With revPBE, we obtain for Ti₅Cr₂N₇ (titanium chromium nitride) (space group C2/m, no. 12) (C2/m ordered phase, 48% dissimilar pairs) (remark: doubtful: it includes the strain energy of another functional's geometry) an energy relative to the C2/m ordering with 38% unlike pairs of -6.793 meV/atom.